Crystal  Symmetry  System  Theory  Result
GeNNiSr  No. 129  -  PET-OMat-S (machine-learned potential)  lowest zone-centre optic mode frequency (negative when imaginary) 91.35 cm^-1
BGa4P5(11-20) slab  No. 160  3.7 Å film  HISS  calculated smallest direct gap 2.874 eV